DFT-r2SCAN predicts that a neutral vacant Ta site (Va_Ta) in Ta-Ir-Ga compound TaIr2Ga [#123] (32-site supercell, all Δμ = 0 relative to the elemental phases) has a ΔE_f of 3.18 eV. vdW-DF-C09 gives a neutral O interstitial in Ca2Ag3Ga4Al [P-4m2] (30-atom cell) a DOS near E_F (about ±0.4 eV) of 0.411 states/eV per atom. HSE12 predicts that a neutral vacant Se site (Va_Se) (site 1 of 5) in a sheet of Mo2 Nb1 S1 Se5 (27-atom host supercell) (remark: doubtful) has a WF of 5.66 eV. HISS+SOC gives the (010) facet of yttrium scandium telluride (YScTe3) [#11] (4.2 Å slab) an E_vac − E_CBM of 3.96 eV. DFT-PBEsol gives the (001) facet of Pd-Au-In compound Pd8AuIn2 [#71] (12.0 Å slab) a DOS near E_F (about ±0.2 eV) of 0.783 states/eV per atom. DFT-r2SCAN gives the La-Ag-Cu-Au compound La8Ag6CuAu [#139] a volume per atom of 27.2 Å^3/atom. DFT-r2SCAN predicts that a neutral vacant Rh site (Va_Rh) (next to 4 Co and 8 Rh) in Fe-Rh-Co compound FeRh4Co [#47] (48-atom host supercell) has a DOS near E_F (about ±0.4 eV) of 1.082 states/eV per atom, an electron spin polarization in an energy window around E_F of -0.28 % and a maximum spin magnetic moment on a single atom of 3.304 μB. PBE0-1/3 gives Pb2 Se5 Sn4 Te1 [#156] a calculated max. energy gap near E_F of 1.337 eV and a calculated E_LUMO − E_HOMO of 1.337 eV.